Simulation summary

Q: What does ωB97X-D3(BJ) give for the product complex of the gas-phase ligand exchange Sn(N(CH3)2)4 + Zn(C2H5)2 → Sn(N(CH3)2)3(C2H5) + Zn(N(CH3)2)(C2H5) (singlet spin state)?
A: The distance between the Zn and N atoms that become bonded in the reaction is 1.98 angstrom and the Zn-N MBO (bond formed on reaction) is 0.52.

Task: estimate the ωB97X-D3(BJ) result for the transition state of the gas-phase ligand exchange Rh(Me-amd)(CO)2 + Zn(C2H5)2 → Rh(C2H5)(CO)2 + Zn(Me-amd)(C2H5) (singlet path; Me-amd: N,N'-dimethylacetamidinate).
Answer: length of the forming Zn–N bond 2.15 angstrom and MBO of the forming Zn–N bond 0.23